## In vacancy near the interface of Al2O3 on In-terminated InP(001), 1.2 Å into the InP from interface 1, the upper cation-terminated (001) face of InP against Al2O3, site bonded to 2 O + 2 P
DFT-HSE06 results
remark: one site in one model; this method missed its lab check
P-31 Fermi-contact coupling constant of the atom with the highest spin density, charge state -2: 205.0 MHz